DFT results

| compound | symmetry | system | theory | calculated smallest direct gap [eV] |
|---|---|---|---|---|
| Au2S | Pn-3m | -0.8% uniaxial strain along [111] | PBEsol | 1.947 |